{"compound": "triclinic TaSn2Sb3O12", "space_group": "P1", "method": "MACE-MPA-0 (machine-learned potential)", "polycrystalline shear modulus in the Voigt-Reuss-Hill approximation [GPa]": 57.12, "Young's modulus E in the Hill approximation [GPa]": 141.5, "max. Γ phonon freq. (computed cell) [cm^-1]": 830.1, "alloy formation enthalpy from the C2/c parent compounds SnSb2O6 and SnTa2O6 [meV/atom]": -8.359, "νH": 0.239, "longitudinal sound velocity vl (polycrystalline) [km/s]": 5.014}